BLYP run on Sc2TiRh5B2 [P4/mbm], C substituting for B, 1 in 8 finished: density of states within about 0.4 eV of the Fermi level = 0.375 states/eV per atom
r2SCAN run on TiAg2Cu3Al4 [Cm] finished: density of states within about 0.4 eV of the Fermi level = 0.472 states/eV per atom
HSE06 run on Sc3AuO [I4/mcm], neutral oxygen-site vacancy, cell size N_atoms = 30 finished: density of states within about 0.4 eV of the Fermi level = 0.237 states/eV per atom
r²SCAN+rVV10 run on Pd9AgSn2 [P4/mmm], cobalt-on-palladium substitution (site 2 of 4), substitution level 1/18 finished: density of states within about 0.4 eV of the Fermi level = 0.664 states/eV per atom, spin polarisation near the Fermi level = -6.24 %, net spin moment of the cell = 2.141 μB, largest spin moment on one atom = 1.984 μB
LDA run on SrGa6 [P4/mmm], neutral boron interstitial defect, cell size N_atoms = 28 finished: density of states within about 0.4 eV of the Fermi level = 0.325 states/eV per atom
HSE06 run on HfZr2MoN4 [P3m1] finished: density of states within about 0.4 eV of the Fermi level = 0.399 states/eV per atom
PBEsol run on ZrIrRhIn [I-4m2], neutral iridium-site vacancy, cell size N_atoms = 32 finished: density of states within about 0.4 eV of the Fermi level = 0.366 states/eV per atom
PBEsol run on Rh5Sn3 [Cmmm] finished: density of states within about 0.4 eV of the Fermi level = 0.542 states/eV per atom
HSE12s run on Sr4PdZn3 [Pmm2], gallium-on-zinc substitution (site 3 of 3), substitution level 1/12 finished: density of states within about 0.4 eV of the Fermi level = 0.601 states/eV per atom
optB88-vdW run on Hf4SiN3 [P63/mmc], sulfur-on-nitrogen substitution (site 1 of 2), substitution level 1/18 (remark: doubtful: the k-mesh, or the interpolation on it, may be too coarse) finished: density of states within about 0.4 eV of the Fermi level = 0.374 states/eV per atom
SCAN+rVV10 run on Ru3Pt [P63/mmc] finished: density of states within about 0.4 eV of the Fermi level = 1.029 states/eV per atom
MS2 run on TiTa2V3C3 [P3m1], nitrogen-on-carbon substitution (site 2 of 3), doped with 16.7% nitrogen finished: density of states within about 0.4 eV of the Fermi level = 0.498 states/eV per atom
r2SCAN run on Ti2FeCoSb2 [P-4m2], neutral Co-on-Fe antisite, 24-atom cell finished: density of states within about 0.4 eV of the Fermi level = 0.296 states/eV per atom, spin polarisation near the Fermi level = -72.76 %, net spin moment of the cell = 3 μB, largest spin moment on one atom = 1.928 μB
HSE06 run on Ta4Mo2RuCo [R-3m] finished: density of states within about 0.4 eV of the Fermi level = 0.289 states/eV per atom, spin polarisation near the Fermi level = 23.72 %, largest spin moment on one atom = 1.837 μB
PBEsol run on CaCu2P2 [P4/nmm], neutral Ca-on-Cu antisite (5-fold site), 30-atom cell finished: density of states within about 0.4 eV of the Fermi level = 0.238 states/eV per atom
rVV10 run on 1T-titanium(IV) sulfide, yttrium-on-titanium substitution, substitution level 1/9 finished: density of states within about 0.4 eV of the Fermi level = 0.212 states/eV per atom
HSE06 run on gamma-erbium(III) hydride finished: density of states within about 0.4 eV of the Fermi level = 0.007 states/eV per atom, largest spin moment on one atom = 2.949 μB
AM05+U run on CaMgTi4O8 [Amm2] finished: density of states within about 0.4 eV of the Fermi level = 0.426 states/eV per atom
HSE06 run on Cr23C6 [Fm-3m], boron-on-carbon substitution, substitution level 1/6 finished: density of states within about 0.4 eV of the Fermi level = 0.506 states/eV per atom
SG4 run on Ca3RhZn3 [P-1], neutral calcium-site vacancy (7-fold site), cell size N_atoms = 28 finished: density of states within about 0.4 eV of the Fermi level = 0.546 states/eV per atom
HISS run on MgZr3Ti2 [P4/mmm], neutral titanium-site vacancy, cell size N_atoms = 24 finished: density of states within about 0.4 eV of the Fermi level = 0.646 states/eV per atom
r2SCAN run on Sc2HfGa5 [I4mm] finished: density of states within about 0.4 eV of the Fermi level = 0.426 states/eV per atom
PBEsol run on HfNi2Cu [I4/mmm], zirconium-on-hafnium substitution, substitution level 1/8 finished: density of states within about 0.4 eV of the Fermi level = 0.403 states/eV per atom
PBEsol run on TaVRh6 [P4/mmm], neutral vanadium-site vacancy, cell size N_atoms = 32 finished: density of states within about 0.4 eV of the Fermi level = 0.794 states/eV per atom
PBEsol run on Na2MoCl5F [Cm] finished: density of states within about 0.4 eV of the Fermi level = 0.395 states/eV per atom, spin polarisation near the Fermi level = 99.64 %, largest spin moment on one atom = 1.582 μB
LDA run on MgHfPtPd [F-43m], neutral antisite platinum on the magnesium sublattice, cell size N_atoms = 32 finished: density of states within about 0.4 eV of the Fermi level = 0.552 states/eV per atom
r2SCAN run on VRu2Zn [P4/mmm] finished: density of states within about 0.4 eV of the Fermi level = 0.658 states/eV per atom
r²SCAN+SOC run on SrAu3Zn2 [P6/mmm], tin-on-zinc substitution, substitution level 1/12 finished: density of states within about 0.4 eV of the Fermi level = 0.383 states/eV per atom
GAM run on BaMgGa [P4/nmm] finished: density of states within about 0.4 eV of the Fermi level = 0.785 states/eV per atom
LDA run on Sc4FeGa3 [P4/mmm] finished: density of states within about 0.4 eV of the Fermi level = 0.539 states/eV per atom
r2SCAN run on Sr3TiRuO7 [I4mm] finished: density of states within about 0.4 eV of the Fermi level = 0.140 states/eV per atom, largest spin moment on one atom = 1.236 μB
r2SCAN run on gamma′-TaCo3, silicon-on-cobalt substitution, substitution level 1/24 finished: density of states within about 0.4 eV of the Fermi level = 0.720 states/eV per atom